First-principles data

* amorphous Ga-Zn oxide (Ga:Zn = 1:1), Ga atom (bonded to 4 O; 3.01 Å from the defect) at interstitial H (charge -1; as a hydroxyl; nearest metals Zn at 2.4 Å, Ga at 2.5 Å, Ga at 2.6 Å, Zn at 2.7 Å and Ga at 3.0 Å): r2SCAN (remark: not checked against measurements; a learned potential made the glass; metals trap two of the electrons; includes a lasting rearrangement of the glass; without the cell's charged background, about 0.2 eV higher per unit of positive charge; with the core hole its sign may differ) initial-state Ga 1s core-level binding energy shift relative to the Ga average in the defect-free film -0.26 eV, change in the atom's initial-state Ga 1s binding energy on introducing the defect -0.09 eV
* amorphous In-Ga-Zn oxide (In:Ga:Zn = 2:3:1), Ga atom (bonded to 4 O; 3.82 Å from the defect) at an O vacancy (charge 0; the missing O was bonded to 2 In and 2 Ga; nearest metals In at 1.9 Å, Ga at 1.9 Å, Ga at 2.4 Å, In at 2.4 Å and In at 3.6 Å): r2SCAN (remark: not checked against measurements; a learned potential made the glass; with the core hole its sign may differ) initial-state Ga 1s core-level binding energy shift relative to the Ga average in the defect-free film 0.10 eV, change in the atom's initial-state Ga 1s binding energy on introducing the defect -0.14 eV
* amorphous In-Ga-Zn-O (In:Ga:Zn = 1:4:1), Ga atom (bonded to 4 O; 3.33 Å from the defect) at an O vacancy (charge 0; the missing O was bonded to 3 Ga; nearest metals Ga at 1.4 Å, Ga at 1.7 Å, Ga at 2.0 Å, Ga at 3.3 Å and Ga at 3.7 Å): r2SCAN (remark: not checked against measurements; a learned potential made the glass; includes a lasting rearrangement of the glass; with the core hole its sign may differ) initial-state Ga 1s core-level binding energy shift relative to the Ga average in the defect-free film 0.55 eV, change in the atom's initial-state Ga 1s binding energy on introducing the defect 0.63 eV
* a-Ga-Zn-O (cation ratio Ga:Zn = 2:1), Ga atom (bonded to 4 O; 3.75 Å from the defect) at an O vacancy (charge +2; the missing O was bonded to 2 Ga and 1 Zn; nearest metals Zn at 2.2 Å, Ga at 2.7 Å, Ga at 3.3 Å, Ga at 3.5 Å and Zn at 3.5 Å): r2SCAN (remark: not checked against measurements; a learned potential made the glass; without the cell's charged background, about 0.2 eV higher per unit of positive charge; with the core hole its sign may differ) initial-state Ga 1s core-level binding energy shift relative to the Ga average in the defect-free film -0.29 eV, change in the atom's initial-state Ga 1s binding energy on introducing the defect -0.09 eV
* amorphous In-Ga oxide (In:Ga = 1:5), Ga atom (bonded to 4 O; 3.87 Å from the defect) at interstitial H (charge +1; as a hydroxyl; nearest metals Ga at 2.3 Å, Ga at 2.5 Å, In at 2.5 Å, Ga at 2.6 Å and Ga at 3.0 Å): r2SCAN (remark: not checked against measurements; a learned potential made the glass; without the cell's charged background, about 0.2 eV higher per unit of positive charge; with the core hole its sign may differ) initial-state Ga 1s core-level binding energy shift relative to the Ga average in the defect-free film -0.16 eV, change in the atom's initial-state Ga 1s binding energy on introducing the defect 0.06 eV